Computed values

r2SCAN meta-GGA run on La3Ni7Si4 [C2/m] finished: real part of the relative permittivity at 633 nm = -3.9, Im(ε) at 633 nm = 19
r2SCAN meta-GGA run on Ti2Ni2Ga [Immm] finished: real part of the relative permittivity at 633 nm = 0.87, Im(ε) at 633 nm = 22
r2SCAN meta-GGA run on MgNi3Zn4 [P4/mmm] finished: real part of the relative permittivity at 633 nm = -3.7, Im(ε) at 633 nm = 10
r2SCAN meta-GGA run on Ti4SiC2 [Cmcm] finished: real part of the relative permittivity at 633 nm = 9.9, Im(ε) at 633 nm = 16